{"formula": "aminated monoclinic HfO2(001), with 3.8 bridging NH2 and 3.8 bridging OH per nm², then modified (added HCl: 0.9 per nm²)", "case": "recoil ejection of Cl from the surface, kick along the outward normal to the Cl atom, which has 1 Cl-Hf bond to the surface and lies 0.25 Å below the highest atom, 1.06 nm² cell at 0 K", "xc": "RPBE on r2SCAN geometries", "remark": "not checked against measurements", "unrelaxed removal energy of neutral Cl (all atoms fixed) [eV]": 5.07}
{"formula": "β-Si3N4(0001) with 6.0 NH2 and 6.0 NH per nm², then modified (added HCl: 0.7 per nm²)", "case": "recoil ejection of Si(NH3) from the surface, kick along the outward normal to the group Si(NH3) as a whole, which has 3 Si-N bonds to the surface and whose Si lies 2.70 Å below the highest atom, 1.50 nm² cell at 0 K", "xc": "PBEsol on r2SCAN geometries", "remark": "not checked against measurements", "single-point removal energy of neutral Si(NH3) with no geometry optimization [eV]": 16.00}
{"formula": "initially bare Cu(111), then modified (added Br: 6.1 per nm²)", "case": "recoil ejection of CuBr from the surface, kick along the outward normal to the group CuBr as a whole with ligands that it shared with its neighbours, which has 9 Cu-Cu and 2 Br-Cu bonds to the surface and whose Cu lies 2.03 Å below the highest atom, 0.66 nm² cell at 0 K", "xc": "r2SCAN", "remark": "this method missed its lab check on differences between elements' cohesive energies", "single-point removal energy of neutral CuBr with no geometry optimization [eV]": 4.74}
{"formula": "pristine Mo(110) after an uptake of 4.8 N atoms nm⁻²", "case": "recoil ejection of MoN from the surface, kick along the outward normal to the group MoN as a whole with ligands that it shared with its neighbours, which has 10 Mo-Mo, 1 Mo-N and 2 N-Mo bonds to the surface and whose Mo lies 0.94 Å below the highest atom, 0.84 nm² cell at 0 K", "xc": "r2SCAN+rVV10 on r2SCAN geometries", "remark": "the same calculation in r2SCAN missed its lab check on differences between elements' cohesive energies", "single-point removal energy of neutral MoN with no geometry optimization [eV]": 11.83}
{"formula": "H-Ge(110) with one Ge-H bond on each topmost Ge atom", "case": "recoil ejection of H from the surface, kick along the outward normal to the H atom, which has 1 H-Ge bond to the surface and is outermost, 1.36 nm² cell at 0 K", "xc": "RPBE on r2SCAN geometries", "remark": "the same calculation in r2SCAN missed its lab check on differences between elements' cohesive energies", "unrelaxed removal energy of neutral H (all atoms fixed) [eV]": 2.94}
{"formula": "adsorbate-free rutile SnO2(110)", "case": "recoil ejection of Sn from the surface, kick along the outward normal to the Sn atom, which has 5 Sn-O bonds to the surface and lies 1.59 Å below the highest atom, 1.29 nm² cell at 0 K", "xc": "r2SCAN+rVV10 on r2SCAN geometries", "remark": "not checked against measurements", "unrelaxed removal energy of neutral Sn (all atoms fixed) [eV]": 15.23}
{"formula": "HCl-dosed clean amorphous InGaZnO4, 12.0 HCl/nm²", "case": "recoil ejection of Ga(OH2) from the surface, kick along the outward normal to the group Ga(OH2) as a whole, which has 4 Ga-O bonds to the surface and whose Ga lies 6.90 Å below the highest atom, 1.16 nm² cell at 0 K", "xc": "RPBE on r2SCAN geometries", "remark": "not checked against measurements; a learned potential made the glass", "single-point removal energy of neutral Ga(OH2) with no geometry optimization [eV]": 11.94}
{"formula": "single-layer MoS2 loaded with 1.4 nm⁻² of added F", "case": "recoil ejection of F from the surface, kick along the outward normal to the F atom, which has 1 F-S bond to the surface and is outermost, 1.40 nm² cell at 0 K", "xc": "HSE06 on r2SCAN geometries", "remark": "not checked against measurements", "unrelaxed removal energy of neutral F (all atoms fixed) [eV]": 2.21}
{"formula": "OH-bearing amorphous Al2O3, rearranged", "case": "recoil ejection of H2O from the surface, kick along the outward normal to the group H2O as a whole, which has 1 O-Al bond to the surface and whose O lies 1.98 Å below the highest atom, 1.11 nm² cell at 0 K", "xc": "r2SCAN+rVV10 on r2SCAN geometries", "remark": "not checked against measurements; a learned potential made the glass", "single-point removal energy of neutral H2O with no geometry optimization [eV]": 2.01}
{"formula": "initially bare Al(111), then modified (added Cl: 14.5 per nm²)", "case": "recoil ejection of Cl from the surface, kick along the outward normal to the Cl atom, which has 1 Cl-Al bond to the surface and is outermost, 0.83 nm² cell at 0 K", "xc": "r2SCAN+rVV10 on r2SCAN geometries", "remark": "the same calculation in r2SCAN missed its lab check on differences between elements' cohesive energies", "unrelaxed removal energy of neutral Cl (all atoms fixed) [eV]": 5.12}
{"formula": "Si(111) surface capped with one H per outermost atom and then modified by adding HCl at an areal density of 2.6 nm⁻²", "case": "recoil ejection of Si from the surface, kick along the outward normal to the Si atom and not to its ligands, which has 1 Si-Si and 3 Si-Cl bonds to the surface or its ligands and lies 0.82 Å below the highest atom, 1.15 nm² cell at 0 K", "xc": "PBEsol on r2SCAN geometries", "remark": "the same calculation in r2SCAN missed its lab check on differences between elements' cohesive energies", "unrelaxed removal energy of neutral Si (all atoms fixed) [eV]": 12.32}
{"formula": "slab of Si0.5Ge0.5(100)-(2×1) with one H at each end of every surface dimer", "case": "recoil ejection of H from the surface, kick 50° from the outward normal at a random open azimuth to the H atom, which has 1 H-Ge bond to the surface and is outermost, 1.22 nm² cell at 0 K", "xc": "HSE06 on r2SCAN geometries", "remark": "not checked against measurements", "unrelaxed removal energy of neutral H (all atoms fixed) [eV]": 3.15}